Computed values

bismuth orthoborate [P21/c]; r2SCAN+rVV10; density: 6.92 g/cm³; energy above competing phases: 15 meV/atom; cohesive energy: 5.51 eV/atom
calcium monocarbide [C2/m]; rev-vdW-DF2; formation energy: -0.08 eV per atom
Ag2ZnSiSe4 [I-4], ion: Ag, by: vacancy, directions: 1; a search for hops corrected in HSE06 (with a learned potential, which alone relaxed some or all structures); migration barrier for Ag by vacancies along the easiest path, by HSE06: 0.36 eV
Rb2ZrTe3 [P21/c]; r2SCAN+rVV10; formation energy: -1.22 eV per atom